Calculated properties

[vdW-DF-C09] CrSb3Se8 (space group R-3m) (remark: doubtful: it includes the strain energy of another functional's geometry): enthalpy of formation = -0.3 eV per atom
[DFT (PBEsol)] MnPt4Co3Ni (space group Imm2): enthalpy of formation = -0.1 eV per atom
[DFT (r2SCAN)] Zr3Hf2TiPd6 (space group Cmmm): enthalpy of formation = -0.6 eV per atom
[MACE-MPA-0 (machine-learned potential)] Ti2CrGa2 (space group P4/mbm): enthalpy of formation = -0.2 eV per atom